First-principles data

Compound & Space group & Case & Functional & Remark & Result \\
\hline
amorphous indium zinc oxide with an atomic In:Zn ratio of 1:1 & - & O atom (bonded to 1 In and 2 Zn; 3.03 Å from the defect) at interstitial H (charge +1; as a hydroxyl; nearest metals Zn at 2.3 Å, Zn at 2.3 Å, Zn at 2.6 Å, Zn at 2.9 Å and In at 3.0 Å) & r²SCAN & not checked against measurements; a learned potential made the glass; without the cell's charged background, about 0.2 eV higher per unit of positive charge; with the core hole its sign may differ & initial-state O 1s core-level binding energy shift relative to the O average in the defect-free film -0.03 eV; O 1s binding energy shift in the initial-state approximation, relative to the same atom without the defect 0.03 eV \\
rhombohedral LaAlO$_3$ & R$\bar{3}$c, no. 167 & substitutional Cu on the Al site (Cu$_{Al}$), spin magnetic moments of 0 and 1 μB in charge states +2 and +1, respectively & DD-r2SCAN & the spin is unsure; a lower electronic state was found; such values missed their lab check & relaxation energy in charge state +2, from the equilibrium geometry of charge state +1 0.77 eV; electron–phonon coupling strength (Huang–Rhys factor) in charge state +2, from the geometry of charge state +1 15; effective vibrational quantum ħΩ at charge +2 along the generalized coordinate Q between charge states +2 and +1 41 meV; relaxation energy in charge state +1, from the equilibrium geometry of charge state +2 0.91 eV; electron–phonon coupling strength (Huang–Rhys factor) in charge state +1, from the geometry of charge state +2 17; effective vibrational quantum ħΩ at charge +1 along the generalized coordinate Q between charge states +2 and +1 45 meV \\
SnF$_4$(001) facet & - & reaction Sn(HCOO)4* → Sn vacancy + Sn(HCOO)4(g) at a top Sn atom (originally bonded to 6 F), simulation cell with a 1.65 nm² cross-section parallel to the surface & RPBE//r2SCAN+rVV10 & not checked against measurements; a state may be metastable & E$_{des}$ of the etch product 0.49 eV \\
H-terminated Si(100)-(2×1), one H per dimer atom & - & etch step (*Si)SiF3 + HF(g) + NH3(g) → *SiH + NH3(g) + SiF4(g) (HF breaking the last Si-Si back bond, with NH3 as the proton's relay; once the site has reacted with 2 HF), simulation cell with a 1.18 nm² cross-section parallel to the surface & HSE06-D3(BJ)//r2SCAN+rVV10 & r2SCAN+rVV10 missed its lab check on barriers; a higher saddle may lie on the way & forward activation barrier starting from the adsorbed reactant 0.57 eV \\
anatase (TiO$_2$) & - & substitutional Cr on the Ti site (Cr$_{Ti}$), spin magnetic moments of 2 and 1 μB in charge states +2 and +1, respectively & DD-r2SCAN + one-dimensional multiphonon theory with HSE06 coupling & the same atoms are lower as another defect; the spin is unsure; the host also self-traps holes; from an extrapolated curve; such values missed their lab check badly, and real capture can be far faster & direct nonradiative multiphonon hole capture cross section at T = 300 K, initial charge state +1 1e-15 cm² \\
Ni(CH$_2$CHCH$_2$)$_2$/NiAl(110) adsorption system (Al/Ni-terminated, 5.3 C$_2$H$_5$/nm² preadsorbed) & - & 0.94 nm² of surface per periodic cell & optB88-vdW//rev-vdW-DF2 & the same calculation in rev-vdW-DF2 missed its lab check on clean surfaces; the layer has a lower arrangement that the search missed; it binds differently on the clean surface & change in E$_{ads}$ with respect to the pristine surface (positive = less strongly bound) 0.43 eV \\
MgSiO$_3$ in non-crystalline form & - & reaction Si-O + HBr → Si-Br + H-O of one molecule with one Si-O bond, at one 1.64 Å bond picked for a low transition state, with the attacked Si bonded to 4 O, and the leaving O to 1 Si and 2 Mg at angles of 116° and 134° to the bond, before the molecule comes & r2SCAN+rVV10 & a learned potential made the glass & Bader charge on Si at the site of attack 3.23 e; leaving O Bader charge -1.64 e \\
HNMe2 adsorbed on α-quartz SiO2(10-10) with 7.6 vicinal silanols per nm² & - & coverage 0.76 per nm², intact & r2SCAN+rVV10 & at best metastable, as a reacted form is lower in r2SCAN+rVV10 & adsorbate net charge from Bader analysis 0.17 e; VL shift upon adsorption -1.00 eV \\
the product complex of the gas-phase protolysis ZrHF3 + H2 → ZrH2F2 + HF & - & singlet & ωB97X-D3(BJ) & - & d(H–F) for the bond formed by the reaction 0.94 Å; Mayer bond order of the H–F bond formed in the reaction 0.91 \\
the reaction CHC(O)O* → CC(O)O* + H* on Ir(100) & - & - & r2SCAN+rVV10//rev-vdW-DF2 & the same calculation in rev-vdW-DF2 missed its lab check & activation barrier relative to the adsorbed reactant 1.03 eV \\
OH-terminated amorphous HfO$_2$ (6.7 OH nm⁻²) & - & N atom (bonded to 2 C and Al, and to Hf of the surface) of intact adsorbed Al(NMe2)3, at a coverage of 0.84/nm² & r2SCAN ΔSCF on r2SCAN+rVV10 geometries & not checked against measurements; one small patch, and a learned potential made the glass; at best metastable, as a reacted form is lower & N 1s core-level shift vs. N bonded to 2 C and Al in gaseous tris(dimethylamido)aluminum -0.57 eV; initial-state part of the N 1s shift (relative to N bonded to 2 C and Al in gaseous Al(NMe2)3) 0.62 eV; final-state (screening) part of the N 1s shift (relative to N bonded to 2 C and Al in gaseous Al(NMe2)3) -1.19 eV \\
amorphous In-Ga-Zn oxide (In:Ga:Zn = 2:3:1) & - & O atom (bonded to 2 In, 1 Ga and 1 Zn at 1.97 to 2.41 Å), defect-free, quenched sample 4 & r2SCAN with semicore states & such values missed their lab check; a learned potential made the glass & ¹⁷O quadrupole coupling constant (C_Q) 5.67 MHz \\